Calculated properties

RPBE//rev-vdW-DF2 run on an adlayer of CH on Mo(111), 1.2 nm² cell (remark: the surface itself rearranges; at best metastable in rev-vdW-DF2; lies above a mixture of thinner and denser layers in rev-vdW-DF2) finished: mean formation energy per adsorbate at 9.2 per nm², against CH4(g) and H2(g) = 1.24 eV
CCSD(T)//ωB97X-D3(BJ) run on the gas-phase dissociative electron attachment e⁻ + IrF(CO)2 → Ir(CO)2 + F⁻ (remark: not checked against measurements) finished: thermochemical onset at 0 K = 1.38 eV